{"compound": "SiC (silicon carbide)", "space_group": "F-43m", "system": "silicon on a carbon site at a coherent twin boundary (CTB) on (111), rotation-type twin, total supercell charge 0", "method": "HSE06 on r²SCAN geometries", "remark": "not checked against measurements", "segregation energy at the site closest to the fault plane (negative = bound) [eV]": 0.005, "ΔE_seg (most favorable site near the fault, negative = segregation favored) [eV]": -0.020}
{"compound": "Os (osmium)", "space_group": "P6_3/mmc", "system": "H on an interstitial site at the deformation-type I2 stacking fault on (0001)", "method": "RPBE on r²SCAN geometries", "remark": "not checked against measurements", "segregation energy for the most stable site in the planar fault, with negative values meaning binding [eV]": -0.217}
{"compound": "Ta (tantalum)", "space_group": "Im-3m", "system": "Ge substituting for Ta at the unstable stacking fault for 1/2[1-11] slip on (110)", "method": "RPBE on r²SCAN geometries", "remark": "not checked against measurements", "segregation energy at the site closest to the fault plane (negative = bound) [eV]": -0.294}
{"compound": "W", "space_group": "Im-3m", "system": "Ag on W's site at the top of the slip by 1/2[11-1] on (112)", "method": "RPBE on r²SCAN geometries", "remark": "not checked against measurements; the reference site may not be converged", "segregation energy at the site closest to the fault plane (negative = bound) [eV]": -1.087}